Formula	Case	Method	Remark	EB(Co 2p3/2) − EB(substrate Co 2p3/2) [eV]
pristine cobalt (0001) substrate	surface Co atom (bonded to 9 Co, and to S of the adsorbate; 0.1 Å above the adsorbate-free surface's top heavy atom; one of 2 alike) beside intact adsorbed BuSH, at a coverage of 1.19/nm²	RPBE ΔSCF on r2SCAN+rVV10 geometries	its lab check passed, but had no case like this; at best metastable, as a reacted form is lower; about the mean of a spin-split line	-0.13